Calculated properties

1. Au₁₀PdCu in C2/m: WC density of states N(E) averaged over approximately EF ± 0.4 eV 0.324 states/eV per atom
2. ordered ScSe₀.₂₅S₀.₇₅ in Cmmm, neutral V_Se, 32-site supercell: HISS density of states N(E) averaged over approximately EF ± 0.4 eV 0.382 states/eV per atom
3. BiAuTe in P2₁3: PBEsol density of states N(E) averaged over approximately EF ± 0.4 eV 0.407 states/eV per atom, GH 13.95 GPa, E_VRH 39.31 GPa, single-crystal elastic constant C11 88.48 GPa, single-crystal elastic constant C12 63.37 GPa, single-crystal elastic constant C44 14.97 GPa
4. Ga₃V₅ in Fmmm, neutral Vac_Ga (10-fold site), 32-site supercell: PBEsol density of states N(E) averaged over approximately EF ± 0.4 eV 0.776 states/eV per atom
5. YbNi2Si2 in I4/mmm, Ag substituting for Ni, 1 in 10: HSE06 density of states N(E) averaged over approximately EF ± 0.4 eV 0.517 states/eV per atom
6. Ru₇Ba₂O₁₈ in P1̄, Mn_Ru (site 3 of 4), substitution level 1/7: r²SCAN (remark: doubtful: the average over energy may be far from the value at the Fermi level itself, and can even change the other way) density of states N(E) averaged over approximately EF ± 0.4 eV 0.302 states/eV per atom
7. Cu₇Ni₂ in P6̄2m, Pd_Cu (13-fold site), x_Pd = 14.3%: optB86b-vdW density of states N(E) averaged over approximately EF ± 0.4 eV 0.740 states/eV per atom
8. PtRhSi in F4̄3m, neutral V_Si, 48-site supercell: r²SCAN density of states N(E) averaged over approximately EF ± 0.4 eV 0.408 states/eV per atom
9. ScAu2Al in Fm-3m: HSE06 density of states N(E) averaged over approximately EF ± 0.4 eV 0.339 states/eV per atom
10. Fe6GeSi in P4/mmm, neutral Fe-on-Ge antisite, 32-atom cell: r²SCAN density of states N(E) averaged over approximately EF ± 0.4 eV 0.532 states/eV per atom, spin polarization near EF -24.17 %, M_tot per cell 60.67 Bohr magnetons, maximum spin magnetic moment on a single atom 2.789 Bohr magnetons
11. Zr6AlO in R-3: r²SCAN+D3(BJ)-ATM density of states N(E) averaged over approximately EF ± 0.4 eV 0.827 states/eV per atom
12. ZrScPd16 in C2/m: HSE06 density of states N(E) averaged over approximately EF ± 0.4 eV 0.651 states/eV per atom
13. ordered InP₀.₅Sb₀.₅ in P3m1, Te_P, substitution level 1/9: PBEsol density of states N(E) averaged over approximately EF ± 0.4 eV 0.175 states/eV per atom
14. Au5Sn in R32, Ir substituting for Au (next to 10 Au and 2 Sn), 1 in 20: HSE12s (remark: doubtful) density of states N(E) averaged over approximately EF ± 0.4 eV 0.293 states/eV per atom
15. ordered PtSe₁.₈Te₀.₂ in P3m1, neutral V_Se (site 7 of 9), 45-site supercell: HSE06+D3(BJ) density of states N(E) averaged over approximately EF ± 0.4 eV 0.190 states/eV per atom
16. Y2Pt5Cu5 in Pmmm: r²SCAN+rVV10 density of states N(E) averaged over approximately EF ± 0.4 eV 0.365 states/eV per atom
17. PdV₇ in I4/mmm, Pt_Pd, substitution level 1/4: r²SCAN density of states N(E) averaged over approximately EF ± 0.4 eV 0.967 states/eV per atom
18. ordered RuCl₂.₅I₀.₅ in Amm2, Mn_Ru, substitution level 1/8: rVV10 density of states N(E) averaged over approximately EF ± 0.4 eV 0.696 states/eV per atom, spin polarization near EF 18.93 %, maximum spin magnetic moment on a single atom 3.539 Bohr magnetons
19. CaFe2Al3 in Cmcm, neutral Ca vacancy, 24-atom cell: HSE12s density of states N(E) averaged over approximately EF ± 0.4 eV 0.332 states/eV per atom, spin polarization near EF -0.58 %, M_tot per cell 18.93 Bohr magnetons, maximum spin magnetic moment on a single atom 2.803 Bohr magnetons
20. Co₈MoW₂Nb in P4̄m2, neutral V_Co (site 2 of 2), 24-site supercell: r²SCAN+rVV10 density of states N(E) averaged over approximately EF ± 0.4 eV 1.048 states/eV per atom, spin polarization near EF -23.81 %, M_tot per cell 29.28 Bohr magnetons, maximum spin magnetic moment on a single atom 1.896 Bohr magnetons
21. Ga₂Ni₄TaSc in Amm2: HSE06 density of states N(E) averaged over approximately EF ± 0.4 eV 0.435 states/eV per atom
22. Cu₃Ni₃S₈ in R3̄m, Au_Cu (6-fold site), substitution level 1/6: WC density of states N(E) averaged over approximately EF ± 0.4 eV 0.639 states/eV per atom
23. Sc2HfIr2 in P-3m1, neutral B interstitial, 45-atom cell: TPSS density of states N(E) averaged over approximately EF ± 0.4 eV 0.594 states/eV per atom
24. Sb₂NiCS₂ in Cm: HSE06 density of states N(E) averaged over approximately EF ± 0.4 eV 0.334 states/eV per atom